{"compound": "ordered Sc0.25In0.5Al0.25N", "space_group": "I4/mmm", "method": "r2SCAN meta-GGA", "remark": "doubtful", "hole effective mass m_h* harmonically averaged over directions [mₑ]": 0.575}
{"compound": "C6H8N10O10", "space_group": "P-1", "system": "ε_biax = +1.6% in the (010) plane", "method": "rVV10", "calculated bandgap [eV]": 2.2}
{"compound": "VTa2SiC4", "space_group": "R3m", "method": "r2SCAN meta-GGA", "density of states within about 0.2 eV of the Fermi energy [states/eV per atom]": 0.372}
{"compound": "LuScTa2O8", "space_group": "P2", "system": "+0.75% biaxial strain in the (100) plane", "method": "MACE-MPA-0 (machine-learned potential)", "strain energy [meV atom⁻¹]": 0.896, "mean in-plane normal stress in the tension-positive convention [GPa]": 1.555}
{"compound": "C16H11BrO", "space_group": "P1", "method": "HSE06+D3(BJ)", "remark": "doubtful", "electron band mass [mₑ]": 5.20}
{"compound": "CsRbLa2O4", "space_group": "P-6m2", "system": "-3% uniaxial strain along [1-100], other dimensions held", "method": "DFT (PBEsol)", "absorption edge at α = 10 μm⁻¹ [eV]": 4.229, "spectral reflectance at 589 nm [%]": 13.37, "n(589 nm)": 2.153, "extinction coefficient at 589 nm": 0.000, "n(193 nm)": 2.221, "extinction coefficient at 193 nm": 1.035}
{"compound": "cubic niobium stannide", "system": "ε_biax = -2% in the (110) plane", "method": "DFT (PBEsol)", "calculated bandgap [eV]": 0.0, "experimental value": "unstrained Nb3Sn (A15, Pm-3n): band gap = 0 eV (a metal, no gap)"}
{"compound": "Sc6RuTe2", "space_group": "P-62m", "method": "r2SCAN meta-GGA", "cell volume per atom [A^3/atom]": 22}